Calculated properties

With DFT-PBEsol, we obtain for MoTaZn4 (space group F-43m) a compression modulus of 181 GPa.
Calculations on InMgRhZr (space group F-43m) with PET-OMat-S (machine-learned potential) yield a compression modulus of 105 GPa.
Calculations on B4ScTi (space group P6/mmm) with PET-MAD-S 1.6 (machine-learned potential) yield a compression modulus of 187 GPa.
Calculations on ordered MgHf0.5Ti0.5O3 (space group R3) with SevenNet-l3i5 (machine-learned potential) yield a compression modulus of 162 GPa.